Calculated properties

Task: estimate the PBE+D3(BJ) result for Na₆PBi (R3̄m, no. 166) (+1.2% isotropic strain within the (0001) plane).
Answer: strain energy per atom 1.337 meV atom⁻¹ and mean biaxial stress (tension positive) 0.745 GPa

Task: estimate the DFT-PBEsol result for ordered CsSnBr₀.₅Cl₂.₅ (I4/mmm, no. 139).
Answer: mean atomic volume 34.2 Å³ per atom

Q: What does HSE06@PBE give for a free-standing 2D crystal of SnPS₃?
A: The E_vac − E_VBM is 6.25 eV.

Q: What does DFT-PBEsol give for MnFe2Pt3Ni6 (Pmm2) (+3% shear strain between [001] and [100])?
A: The mean nearest-neighbour (NN) spacing is 2.524 Å, the shortest Mn–X distance (X in the first shell) is 2.552 Å and the maximum first-shell bond length around manganese is 2.654 Å.

Q: What does SevenNet-l3i5 (machine-learned potential) give for ordered Cd₀.₂Hg₀.₈Te (Imm2, no. 44)?
A: The formation energy per atom is -0.23 eV per atom.

Q: What does DFT (LDA) give for BiGaInCl (P3m1, no. 156) (lattice fixed to that of InGaSbCl)?
A: The density of states N(E) averaged over approximately E_F ± 0.2 eV is 0.327 states/eV per atom.

Q: What does GFN1-xTB (tight binding) give for ZrSi₃C₄ (R3m, no. 160) (remark: doubtful)?
A: The m_h* (harmonic average over directions) is 1.415 mₑ.

Task: estimate the DFT-PBEsol result for Ti₂HfSiO₈ (P2/m, no. 10).
Answer: average electron effective mass 1.06 mₑ

Q: What does PBE+D3 give for ordered In₀.₅Ga₀.₅AlO₃ (Cm, no. 8) ([100] axis strained by -3%, remaining dimensions unchanged) (remark: doubtful)?
A: The m_h* (harmonic average over directions) is 0.875 mₑ.

Task: estimate the DFT-PBE result for WLi₆O₆ (R3̄, no. 148).
Answer: formation energy per atom -2.12 eV per atom

Task: estimate the DFT-r2SCAN result for CsCl-type PbTe.
Answer: density of states N(E) averaged over approximately E_F ± 0.2 eV 0.523 states/eV per atom and average Fermi velocity 5.665 10⁵ m/s

When unstrained AlP (zincblende, F-43m) is measured, the smallest direct gap is 3.63 eV (at zone centre, extrapolated to 0 K).
Task: estimate the GW (G0W0 from PBEsol) result for zinc-blende AlP (+1.5% isotropic strain within the (001) plane).
Answer: calculated lowest direct band-gap energy E_dir 3.733 eV